Calculated properties

Q: What does HSE06+D3 give for TeSe2 [C2] (-3% uniaxial strain along [010]) (remark: doubtful: the cell may not be fully relaxed)?
A: The cell volume per atom is 30 Å³ per atom.

Q: What does DFT-r2SCAN give for orthorhombic ZnCd3SSe2Te [Amm2]?
A: The cell volume per atom is 28 Å³ per atom.